DFT results

elementary step SiH3OC(CH3)(CHC(CH3)(O))(ads) → acac(ads) + SiH3(ads) on the Ru(10-11) surface, acac: acetylacetonate / harmonic transition-state theory on optB88-vdW//rev-vdW-DF2 (remark: the same calculation in rev-vdW-DF2 missed its lab check on barriers; the path may rise further; it probably has a faster way to split; only an estimate, as no saddle converged) / log10 of the reverse rate constant in s⁻¹ at 300 °C, per site at unit coverages: -13.9 / log10 of the reactive uptake coefficient per gas-surface collision at T = 300 °C: 0.0
a-In–Ga–Zn–O with cation ratio In:Ga:Zn = 2:3:1, O atom (bonded to 1 In, 2 Ga and 1 Zn at 1.86 to 2.33 Å), pristine, quenched model 7 / r2SCAN (remark: such values missed their lab check; a learned potential made the glass) / ¹⁷O quadrupole coupling constant (C_Q): -3.02 MHz / quadrupolar asymmetry: 0.66
(0001) surface of β-Si3N4 bearing 6.0 NH2 and 6.0 NH per square nanometer, band of the symmetric N-H stretch of weakly hydrogen-bonded NH2 bonded to Si (5 modes per cell) at the reacting site after the step N-H* + MoF6 → N-MoF5* + HF, cell covering 1.5 square nanometres / r²SCAN+rVV10 (remark: not checked against measurements; other bonds also changed, which the equation doesn't show; the product may have lower forms) / out-of-plane IR intensity per cell: 35 km/mol
COOH on (CH3)3CN-precovered Mo(110) (1.7 (CH3)3CN/nm²), 1.75 nm² of surface per periodic cell / r²SCAN+rVV10//rev-vdW-DF2 (remark: the same calculation in rev-vdW-DF2 missed its lab check on clean surfaces) / formation energy referenced to gas-phase H2O, CH4 and H2: 0.55 eV
Cr at the coincidence interface of Cu(111) with Si-terminated 3C-SiC(111), substituting on the most compressed Cu site, one solute atom per 0.72 nm², matched at 13:9 surface cells, rotated by 13.9°, SiC strained by -1.4% and -1.4% / r2SCAN (remark: not checked against measurements; an idealized interface, with no sites tried inside the SiC) / segregation energy relative to a substitutional site in bulk Cu (negative = favorable segregation): 0.05 eV
rutile GeO2, (Ga_{Ge} + Si_{Ge}) complex, q = -1 / r2SCAN / ⟨q_Bader⟩ over 2 Ge atoms at 4.3 Å from the defect centre: 2.58 e
Ta substituting for one Ti atom at a depth of 4.7 Å in Si-terminated C54 TiSi2(111), lattice parameters a < b < c / rev-vdW-DF2 (remark: the clean surface is partly reconstructed) / distance between Ta and the closest Ti atom: 3.17 angstrom
amorphous InZnO_x (In/Zn = 2/1), O atom (bonded to 3 In and 1 Zn; 2.79 Å from the defect) at an O vacancy (charge +2; the missing O was bonded to 4 In; nearest metals In at 2.1 Å, In at 2.3 Å, In at 2.5 Å, In at 2.6 Å and In at 3.3 Å) / r2SCAN (remark: not checked against measurements; a learned potential made the glass; without the cell's charged background, about 0.2 eV higher per unit of positive charge; with the core hole its sign may differ) / ΔE_B(O 1s, initial state) with respect to the pristine-film O average: 0.25 eV / initial-state chemical shift of the O 1s XPS binding energy from the same atom's defect-free value: 0.40 eV
gas-phase reaction ZrCl3(OtBu) → ZrCl3(OH) + Me2C=CH2 / PBE0-D3(BJ) (remark: not checked against measurements) / activation entropy ΔS‡ at T = 298 K and p = 1 bar for a single step: 17 J/(mol K)
amorphous GaZnO_x (Ga/Zn = 2/1), O atom (bonded to 1 Ga and 2 Zn; 3.19 Å from the defect) at an O vacancy holding one H (charge -1; as H on metal; the missing O was bonded to 2 Ga and 1 Zn; nearest metals Ga at 1.8 Å, Ga at 1.9 Å, Ga at 3.1 Å, Ga at 3.1 Å and Zn at 3.3 Å) / HSE06 on r²SCAN geometries (remark: such values missed their lab check; a learned potential made the glass; metals trap two of the electrons; the sign means little, as η is near 1) / ¹⁷O quadrupole coupling constant (C_Q): 4.08 MHz
Ge(111), with one H on each top Ge atom, after replacing 2.4 H per nm² by Cl, 1.25 nm² cell / rev-vdW-DF2//r²SCAN+rVV10 (remark: r2SCAN+rVV10 missed its lab check on level shifts) / change in vacuum level on surface modification, aligned to the potential in the slab interior: 0.81 eV
RP-structured Ba5Ti4O13, stress-free, space group Fmm2, the ideal Ruddlesden-Popper cell's axes a ≤ b / r²SCAN+rVV10 (remark: this method missed its lab check; the cell is polar, so this may be a frozen ferroelectric's response) / a-axis soft-mode frequency: 171 cm⁻¹ / frequency of the soft mode polarized along b: 171 cm⁻¹ / soft-mode frequency along the c axis: 103 cm⁻¹ / relative weight of the soft mode in the phonon part of the permittivity (E ∥ a): 0.22 / soft-mode share of the b-axis lattice permittivity: 0.22 / fractional soft-mode contribution to ε_ion along c: 0.15
Rh atom inserted into amorphous Ta2O5, charge q = -1, E_F − E_VBM = E_g/2, mean of the per-cell minimum-energy sites / HSE06 on r²SCAN geometries (remark: not checked against measurements; a learned potential made the glass) / formation energy with μ_Rh set to the energy of an isolated Rh atom: -1.11 eV
bare Si(111), with adatoms and rest atoms (2×2), N atom (bonded to 2 C, and to Si of the surface) of intact adsorbed pyridine, coverage 0.65 per nm² / PBEsol ΔSCF on r²SCAN+rVV10 geometries (remark: the real surface's full reconstruction is left out) / N 1s core-level binding energy (CLBE, from the surface's pre-adsorption vacuum level, aligned to one measured peak): 403.61 eV
diffusive transport of hafnium along the Rh(111)/TiN(111) coincidence interface (TiN terminated by Ti), near-coincidence 16:13 cell, rotated through 13.9°, TiN layer under -0.4% and -0.4% in-plane strain / RPBE (remark: the same calculation in r2SCAN missed its lab check; an idealized interface; metastable, as the host can rebuild around the defect) / Q ∥ [-101] (incl. any defect formation): 2.95 eV / Q ∥ [1-21] (incl. any defect formation): 2.95 eV / activation energy in the easiest direction minus the bulk value: -0.33 eV / effective boundary activation energy with segregation, Q_gb + E_seg, minus the bulk activation energy (lowest-Q direction): -0.32 eV
Sn/Au(100), single adatom at a close-packed step / r²SCAN+rVV10 / shortest distance to an Au atom at the bottom of the step: 2.79 angstrom / Bader charge at the step's foot: 0.73 e / absolute value of the Hirshfeld magnetic moment at the step's foot: 0.00 μ_B
hydroxylated α-Al2O3(0001) slab carrying 15.3 bridging OH groups per square nanometre, reaction O-H* + Al(iBu)3 → O-Al(iBu)2* + isobutane (first ligand exchange), calculated in a cell of 1.37 square nanometers / HSE06-D3(BJ)//r²SCAN+rVV10 (remark: not checked against measurements) / reactant E_ad (negative for exothermic adsorption): -1.95 eV / reaction energy from separated reactants to separated products: -2.96 eV / reaction energy at the best site found, after byproduct desorption and relative to the separated reactants: -3.11 eV / E(adsorbed products before desorption) − E(separated reactants): -3.47 eV / energy cost of releasing the product molecule from the surface into the gas phase: 0.51 eV
cubic AlAs, (Si_{Al} + H_{i}) complex, charge 0, C3v symmetry, local vibrational mode: the 2nd highest of 2, a bend or wag of H across its bond to Si, 2-fold degenerate / HSE06 at r²SCAN's lattice / harmonic frequency calculated in the 64-atom host supercell with one k-point: 893 cm⁻¹
diffusion of P along the Σ9 (221)[1-10] symmetric tilt grain boundary of fcc Rh / r2SCAN (remark: this method missed its lab check; may depend on the cell's width) / P interstitial(cy) migration barrier along [11-4]: 3.10 eV
HF-mediated Ge–Si bond scission in the SiGe model cluster GeH2(SiH3)-SiH3 in water, microsolvated with 1 extra H2O, 1 mol·L⁻¹ etchant, adduct-free direct route / ωB97M-V/SMD//B3LYP-D4 (remark: this method missed its lab check; a lower path may exist; ωB97M-V's barriers for Ge and SiGe are far above those from measured etch rates) / gas-phase electronic contribution to ΔG‡ at 25 °C: 234.1 kJ/mol / ΔΔG‡_solv (continuum model, 25 °C): -34.0 kJ/mol / ZPE part of the Gibbs barrier (25 °C): 2.7 kJ/mol / thermal contribution to the activation enthalpy (excluding zero-point energy) at 25 °C: -0.3 kJ/mol / -TΔS term in the Gibbs free energy barrier at 25 °C: 42.6 kJ/mol
gas-phase abstraction Ti(N(CH3)2)2Cl2 + H → Ti(N(CH3)2)2Cl + HCl / transition-state theory with Eckart tunneling on ωB97M-V//ωB97X-D3(BJ) (remark: not checked against measurements; a lower saddle may exist) / log10 of the ratio of reaction rate to collision rate at 100 °C in the high-pressure limit: -8.2 / log10 of the ratio of reaction rate to collision rate at 200 °C in the high-pressure limit: -7.3 / log10 of the ratio of reaction rate to collision rate at 300 °C in the high-pressure limit: -6.6 / log10 of the ratio of reaction rate to collision rate at 400 °C in the high-pressure limit: -6.0
entrance-channel complex of the gas-phase W(CH3)6 + NH2 → W(CH2)(CH3)5 + NH3 abstraction, doublet state / ωB97X-D3(BJ) / entropy difference ΔS vs. free reactants (298 K, 1 bar): -164.5 J/(mol K) / tungsten–nitrogen interatomic distance for the additional bond joining the reactants: 2.10 angstrom / W–N Mayer BO (additional inter-reactant bond): 0.75 / q_Hirshfeld (first reactant fragment): -0.11 e / excess of spin-up over spin-down electrons on the first reactant's atoms: 0.38
polar o-ZrO2 co-doped on the cation sublattice with Ba (3.12%) and Ta (6.25%), no applied stress, one quasirandom Zr29Ta2BaO64 supercell, lowest-energy route found for polarity inversion of 32 f.u., path unconstrained / HSE06 on r²SCAN+rVV10 geometries (remark: not checked against measurements) / polarization switching barrier: 29.1 meV per formula unit
perovskite BaTiO3 with 1 La for Ba and 1 N for O in 8 formula units, lowest arrangement found, stress-free, space group Cm, pseudocubic axes a ≤ b ≤ c / PBEsol on r²SCAN+rVV10 geometries (remark: not checked against measurements) / ⟨Z*_aa⟩ of N: -2.60 e / mean Born effective charge Z*_bb of N: -2.60 e / mean cc component of the Born effective charge tensor of N: -5.86 e